- Pb3ZrTi2O9 in No. 8, holes: HSE06 with spin–orbit coupling maximum power factor per unit relaxation time (PF/τ) at room temperature 7.0 ×10¹⁰ W/(m K² s), maximum power factor per unit relaxation time (PF/τ) at 600 K 18 ×10¹⁰ W/(m K² s), maximum power factor per unit relaxation time (PF/τ) at 900 K 29 ×10¹⁰ W/(m K² s)
- La2Ti2O7 in Cmc21, electrons: HSE06 with spin–orbit coupling maximum power factor per unit relaxation time (PF/τ) at room temperature 5.9 ×10¹⁰ W/(m K² s), maximum power factor per unit relaxation time (PF/τ) at 600 K 16 ×10¹⁰ W/(m K² s), maximum power factor per unit relaxation time (PF/τ) at 900 K 24 ×10¹⁰ W/(m K² s)